DFT results

Compound; Space group; System; Functional; Remark; Result
Al(C2H5)3* → Al(C2H5)2* + C2H5* on Ta-precovered, Al-terminated Al3Ta(110) (17.9 Ta/nm²); -; A = 1.4 nm²; harmonic transition-state theory on rev-vdW-DF2; "this method missed its lab check on clean surfaces' barriers; no saddle, as the path falls straight to the products; may be too fast, as any rise to the separated fragments isn't counted"; log10 of the reactive uptake coefficient per gas-surface collision at T = 300 °C 0.0
Mo substituting for Ni at the (101) twin boundary in MnP-type NiSi; -; substituting for Ni 1.7 Å from the boundary plane, one solute atom per 1.01 nm²; r2SCAN meta-GGA; not checked against measurements; energy of the segregated solute minus that of the solute on a substitutional site in bulk NiSi 0.21 eV
Me-amd loss from adsorbed Al(Me-amd)(C2H5) on Al-terminated Ni2Al3(10-11), giving adsorbed Al(C2H5) and adsorbed Me-amd; -; Me-amd: N,N'-dimethylacetamidinate; optB88-vdW//rev-vdW-DF2; this method puts whole depositions too far uphill; reaction energy for separately adsorbed reactants and products 0.06 eV
fluorinated m-HfO2(-111) at a coverage of 18.3 F atoms nm⁻²; -; "C atom (bonded to 3 H and C; C-C 1.50 Å) of intact adsorbed Si(OEt)4, surface coverage 0.76 nm⁻²"; HSE06 ΔSCF on r2SCAN+rVV10 geometries; "its lab check passed, but had no case like this; the surface is metastable, as it has a lower form; a bond of the surface opens"; C 1s core-level binding energy (CLBE, from the surface's pre-adsorption vacuum level, aligned to one measured peak) 291.12 eV
4H-SiC; P63mc; pair made of a Si monovacancy and an Al-for-Si substitution (V(Si)–Al(Si)), at the h site of Si and the k site of Si, spin moment 3 μB in charge state -2 and 2 μB in charge state -3; DD-r2SCAN; "the spin is unsure; the pair isn't bound at some charges; from an extrapolated curve; such barriers missed their lab check, and real ones can be far lower"; classical barrier to electron trapping by the defect in charge state -2, from configuration-coordinate curves 0.04 eV
extra Mn atom in OSG (SiCOH) in which one quarter of the bridges are CH2; -; net charge +1, mean of the cells; r2SCAN meta-GGA; "the glass is a bond-switching model; an electronic state is unsure"; "QTAIM charge of Mn at the transition state of migration 0.93 e; total magnetisation at the diffusion saddle point 5.3 μ_B; nearest-neighbor distance of Mn at the transition state of migration 2.18 angstrom; distortion energy of the amorphous matrix at the saddle point for migration 0.54 eV"
RuSi; Pm-3m; vacancy-assisted Hf migration, on the Ru sublattice, in a pair with one Ru vacancy; optB86b-vdW on r2SCAN geometries; "not checked against measurements; an upper bound; activation energies built on it missed their lab check"; "activation energy for migration in three dimensions 3.30 eV; energy of the highest solute–vacancy exchange transition state above the lowest-energy solute–vacancy pair 2.79 eV"
hydroxylated α-cristobalite SiO2(101) (single silanols, 4.9 OH/nm²); -; "band of the bend of CH bonded to two C and Hf (mixed with the C-C stretch of CH bonded to two C and Hf; the highest in wavenumber of 6 such; 4 modes per cell) at the reacting site after the step O-H* + HfCp2Cl2 → O-Hf(C5H5)2Cl* + HCl, simulation cell of 1.6 nm²"; r2SCAN+rVV10; "not checked against measurements; the product may have lower forms"; infrared intensity I_⊥ (per cell, field perpendicular to the surface plane) 3.4 km/mol